crystal & system & theory & remark & excess normal force per unit width per face along the 7.25 Å cell edge (positive in tension) [N/m] & surface excess stress per side of the slab, at right angles to the 7.25 Å cell axis (negative if compressive) [N/m] & magnitude of the shear component of the excess stress per face along the 7.25 Å axis [N/m] \\
\hline
vacuum-separated HfO₂ (011) slab containing 3 cation planes and constructed from the antipolar orthorhombic structure (space group Pbca) & 10.0 x 5.2 x 5.0 Å reference cell for hkl, uncovered surfaces & r2SCAN+rVV10 & not checked against measurements; the film left that phase as it relaxed, and what it became depends on the search & 0.49 & 1.82 & 0.02 \\